formula	system	theory	remark	q(E_F = E_VBM), 4H-SiC [e]	defect charge state with the Fermi level at the conduction band edge of 4H-SiC [e]
interstitial C atom close to the interface between SiO2 and 4H-SiC(11-20)	4.6 Å into the amorphous SiO2 from interface 2, bonded to 1 O + 1 Si at charge +2, bonded to 1 O + 2 Si at charge -2	HSE	one site in one model; shallow levels aren't counted; includes a wider rearrangement of the stack; its rebonding leaves an atom further out short of a bond	2	-1